First-principles data

crystal; symmetry; method; result
ZnGeAsP; #24; r²SCAN with independent particles and r²SCAN's gap; "electronic permittivity by independent particles 12.16; spread of the onset of absorption between polarisations 0.09 eV"
ZnPtS2; #131; HSE06; computed band gap 1.75 eV
GaTeI; #58; r²SCAN; mean electron effective mass 0.44 m_e
CsRbI2; R-3m; r²SCAN+rVV10; "density 3.74 g/cm³; energy above competing phases 22 meV/atom; cohesive energy 2.86 eV/atom"